dicobalt hexacarbonyl tert-butylacetylene adsorbed on fluorinated α-Al2O3(0001), with 15.3 bridging F per nm² (coverage 0.73 per nm², intact) was studied in r2SCAN+rVV10, where its deformation energy of the substrate equals 0.01 eV, its adsorbate preparation energy equals 0.01 eV, its interaction energy between the deformed adsorbate and the deformed surface equals -0.70 eV and its change in nonlocal dispersion energy on adsorption equals -0.59 eV.

TiF4 adsorbed on bare monoclinic ZrO2(-111) (coverage 0.75 per nm², intact) was studied in r2SCAN+rVV10, where its deformation energy of the substrate equals 2.77 eV, its adsorbate preparation energy equals 3.15 eV, its interaction energy between the deformed adsorbate and the deformed surface equals -8.89 eV, its change in nonlocal dispersion energy on adsorption equals -0.42 eV, its change in zero-point energy upon adsorption equals 0.05 eV and its highest normal-mode wavenumber of the adsorbate in the harmonic approximation equals 748 cm^-1.

SF6 adsorbed on a free monolayer of MoS2, with one top S in 16 missing (coverage 0.72 per nm², intact) was studied in r2SCAN+rVV10, where its deformation energy of the substrate equals 0.00 eV, its adsorbate preparation energy equals 0.00 eV, its interaction energy between the deformed adsorbate and the deformed surface equals -0.29 eV and its change in nonlocal dispersion energy on adsorption equals -0.24 eV.

Within r2SCAN+rVV10, BH₃ on clean NiSi(010) (Pnma setting, b the shortest axis) (intact molecule, surface coverage 0.89 nm^-2) (remark: the thin slab distorts; the surface is metastable, as it has a lower form) is found to have a deformation energy of the substrate of 0.14 eV, an adsorbate preparation energy of 1.28 eV, an interaction energy between the deformed adsorbate and the deformed surface of -3.47 eV, a change in nonlocal dispersion energy on adsorption of -0.16 eV, a change in zero-point energy upon adsorption of 0.07 eV and a highest normal-mode wavenumber of the adsorbate in the harmonic approximation of 2597 cm^-1.

Within r2SCAN+rVV10, SiMe3(NHSiMe3) adsorbed on bare α-quartz SiO2(0001), closed by siloxane bridges (coverage 0.70 per nm², intact) is found to have a deformation energy of the substrate of 0.00 eV, an adsorbate preparation energy of 0.02 eV, an interaction energy between the deformed adsorbate and the deformed surface of -0.52 eV and a change in nonlocal dispersion energy on adsorption of -0.40 eV.

Within r2SCAN+rVV10, HCl on clean Co(0001) (intact molecule, surface coverage 1.19 nm^-2) (remark: at best metastable, as a reacted form is lower in r2SCAN+rVV10) is found to have a deformation energy of the substrate of 0.04 eV, an adsorbate preparation energy of 0.00 eV, an interaction energy between the deformed adsorbate and the deformed surface of -0.33 eV, a change in nonlocal dispersion energy on adsorption of -0.16 eV, a change in zero-point energy upon adsorption of 0.02 eV and a highest normal-mode wavenumber of the adsorbate in the harmonic approximation of 2821 cm^-1.

Within r2SCAN+rVV10, 1,3-butadiene adsorbed on bare Cu(111) (intact molecule, surface coverage 1.14 nm^-2) is found to have a deformation energy of the substrate of 0.16 eV, an adsorbate preparation energy of 0.40 eV, an interaction energy between the deformed adsorbate and the deformed surface of -1.68 eV and a change in nonlocal dispersion energy on adsorption of -0.47 eV.

Within r2SCAN+rVV10, HNEt2 adsorbed on bare cubic TaN(100), distorted (intact molecule, surface coverage 0.65 nm^-2) (remark: the thin slab distorts; the surface is metastable, as it has a lower form) is found to have a deformation energy of the substrate of 0.14 eV, an adsorbate preparation energy of 0.16 eV, an interaction energy between the deformed adsorbate and the deformed surface of -1.90 eV and a change in nonlocal dispersion energy on adsorption of -0.51 eV.

Within r2SCAN+rVV10, H2S adsorbed on Si0.5Ge0.5(100)-(2×1), with one H on each dimer atom (coverage 0.82 per nm², intact) (remark: one random arrangement of the alloy) is found to have a deformation energy of the substrate of 0.01 eV, an adsorbate preparation energy of 0.00 eV, an interaction energy between the deformed adsorbate and the deformed surface of -0.23 eV, a change in nonlocal dispersion energy on adsorption of -0.14 eV, a change in zero-point energy upon adsorption of 0.04 eV and a highest normal-mode wavenumber of the adsorbate in the harmonic approximation of 2688 cm^-1.

Hf(OiPr)4 adsorbed on hydroxylated monoclinic HfO2(-111), with 2.3 terminal OH and 2.3 bridging OH per nm² (intact molecule, surface coverage 0.57 nm^-2) was studied in r2SCAN+rVV10, where its deformation energy of the substrate equals 1.21 eV, its adsorbate preparation energy equals 1.70 eV, its interaction energy between the deformed adsorbate and the deformed surface equals -7.16 eV and its change in nonlocal dispersion energy on adsorption equals -1.26 eV.

Within r2SCAN+rVV10, MoOCl₄/RuO₂(110), clean surface (intact molecule, surface coverage 0.85 nm^-2) (remark: the slab's magnetism is unchecked; the slab's magnetism is probably much exaggerated; at best metastable, as a reacted form is lower in r2SCAN+rVV10) is found to have a deformation energy of the substrate of 0.21 eV, an adsorbate preparation energy of 0.52 eV, an interaction energy between the deformed adsorbate and the deformed surface of -3.24 eV, a change in nonlocal dispersion energy on adsorption of -0.56 eV, a change in zero-point energy upon adsorption of 0.01 eV and a highest normal-mode wavenumber of the adsorbate in the harmonic approximation of 913 cm^-1.

Within r2SCAN+rVV10, NH₃ on hydroxyl-covered β-Ga₂O₃(010), terminal OH density 5.8 nm⁻², bridging OH density 5.8 nm⁻² (intact molecule, surface coverage 0.73 nm^-2) is found to have a deformation energy of the substrate of 0.48 eV, an adsorbate preparation energy of 0.01 eV, an interaction energy between the deformed adsorbate and the deformed surface of -1.69 eV, a change in nonlocal dispersion energy on adsorption of -0.18 eV, a change in zero-point energy upon adsorption of 0.14 eV and a highest normal-mode wavenumber of the adsorbate in the harmonic approximation of 3570 cm^-1.

atomic F adsorbed on diamond(111), with one H on each top C atom (coverage 1.14 per nm²) was studied in r2SCAN+rVV10 (remark: the gap nearly closes, so it's sensitive to the cell and method; at best metastable, as a reacted form is lower in r2SCAN+rVV10), where its deformation energy of the substrate equals 0.04 eV, its interaction energy between the deformed adsorbate and the deformed surface equals -1.59 eV, its change in nonlocal dispersion energy on adsorption equals -0.05 eV, its change in zero-point energy upon adsorption equals 0.01 eV and its highest normal-mode wavenumber of the adsorbate in the harmonic approximation equals 177 cm^-1.

trimethylaluminium on clean InAs(110) (intact molecule, surface coverage 0.64 nm^-2) was studied in r2SCAN+rVV10, where its deformation energy of the substrate equals 0.19 eV, its adsorbate preparation energy equals 0.58 eV, its interaction energy between the deformed adsorbate and the deformed surface equals -2.02 eV and its change in nonlocal dispersion energy on adsorption equals -0.35 eV.

Within r2SCAN+rVV10, SiH2(NEt2)2 adsorbed on hydroxylated rutile SnO2(110), with 4.7 terminal OH and 4.7 bridging OH per nm² (coverage 0.58 per nm², intact) (remark: the gap nearly closes, so it's sensitive to the cell and method; at best metastable, as a reacted form is lower in r2SCAN+rVV10) is found to have a deformation energy of the substrate of 0.14 eV, an adsorbate preparation energy of 0.22 eV, an interaction energy between the deformed adsorbate and the deformed surface of -1.23 eV and a change in nonlocal dispersion energy on adsorption of -0.67 eV.

BuSH adsorbed on β-Si3N4(0001) with 6.0 F and 6.0 NH per nm² (intact molecule, surface coverage 0.67 nm^-2) was studied in r2SCAN+rVV10, where its deformation energy of the substrate equals 0.02 eV, its adsorbate preparation energy equals 0.01 eV, its interaction energy between the deformed adsorbate and the deformed surface equals -0.59 eV and its change in nonlocal dispersion energy on adsorption equals -0.32 eV.

SiCl4 adsorbed on GaN(0001), with H on three in four of the top Ga atoms (intact molecule, surface coverage 0.95 nm^-2) was studied in r2SCAN+rVV10 (remark: the slab has an unscreened polarization field; at best metastable, as a reacted form is lower in r2SCAN+rVV10; a bond of the surface opens), where its deformation energy of the substrate equals 0.20 eV, its adsorbate preparation energy equals 0.03 eV, its interaction energy between the deformed adsorbate and the deformed surface equals -1.00 eV, its change in nonlocal dispersion energy on adsorption equals -0.44 eV, its change in zero-point energy upon adsorption equals 0.02 eV and its highest normal-mode wavenumber of the adsorbate in the harmonic approximation equals 634 cm^-1.

O₃/α-MoO₃(010) (clean surface) (intact molecule, surface coverage 0.77 nm^-2) was studied in r2SCAN+rVV10, where its deformation energy of the substrate equals 0.02 eV, its adsorbate preparation energy equals 0.00 eV, its interaction energy between the deformed adsorbate and the deformed surface equals -0.28 eV, its change in nonlocal dispersion energy on adsorption equals -0.15 eV, its change in zero-point energy upon adsorption equals 0.03 eV and its highest normal-mode wavenumber of the adsorbate in the harmonic approximation equals 1240 cm^-1.

Within r2SCAN+rVV10, W(NtBu)2(NMe2)2 adsorbed on amorphous InGaZnO4 with 6.9 OH per nm² (intact molecule, surface coverage 0.43 nm^-2) (remark: partly dissociated, with a bond stretched by over 18%; one small patch, and a learned potential made the glass; the surface is metastable, as it has a lower form; a bond of the surface opens) is found to have a deformation energy of the substrate of 1.96 eV, an adsorbate preparation energy of 2.60 eV, an interaction energy between the deformed adsorbate and the deformed surface of -6.76 eV and a change in nonlocal dispersion energy on adsorption of -0.93 eV.

Within r2SCAN+rVV10, AlCl3 adsorbed on fluorinated anatase TiO2(001), with 4.7 terminal F per nm² (coverage 0.78 per nm², intact) (remark: the real surface's reconstruction is left out) is found to have a deformation energy of the substrate of 3.69 eV, an adsorbate preparation energy of 3.09 eV, an interaction energy between the deformed adsorbate and the deformed surface of -8.75 eV, a change in nonlocal dispersion energy on adsorption of -0.52 eV, a change in zero-point energy upon adsorption of 0.04 eV and a highest normal-mode wavenumber of the adsorbate in the harmonic approximation of 592 cm^-1.

adsorbed Mo(CO)₆ on Si(110):H with every surface Si site bearing one H (intact molecule, surface coverage 0.80 nm^-2) was studied in r2SCAN+rVV10, where its deformation energy of the substrate equals 0.00 eV, its adsorbate preparation energy equals 0.00 eV, its interaction energy between the deformed adsorbate and the deformed surface equals -0.33 eV and its change in nonlocal dispersion energy on adsorption equals -0.26 eV.

EtNH2 adsorbed on bare Rh(111) (intact molecule, surface coverage 1.01 nm^-2) was studied in r2SCAN+rVV10, where its deformation energy of the substrate equals 0.07 eV, its adsorbate preparation energy equals 0.05 eV, its interaction energy between the deformed adsorbate and the deformed surface equals -1.70 eV and its change in nonlocal dispersion energy on adsorption equals -0.38 eV.

N₂ on clean Ru(0001) (intact molecule, surface coverage 0.99 nm^-2) was studied in r2SCAN+rVV10, where its deformation energy of the substrate equals 0.11 eV, its adsorbate preparation energy equals 0.02 eV, its interaction energy between the deformed adsorbate and the deformed surface equals -0.95 eV, its change in nonlocal dispersion energy on adsorption equals -0.15 eV, its change in zero-point energy upon adsorption equals 0.06 eV and its highest normal-mode wavenumber of the adsorbate in the harmonic approximation equals 2205 cm^-1.

W(CO)₆/MgO(100), clean surface (intact molecule, surface coverage 0.71 nm^-2) was studied in r2SCAN+rVV10, where its deformation energy of the substrate equals 1.14 eV, its adsorbate preparation energy equals 1.73 eV, its interaction energy between the deformed adsorbate and the deformed surface equals -3.49 eV and its change in nonlocal dispersion energy on adsorption equals -0.52 eV.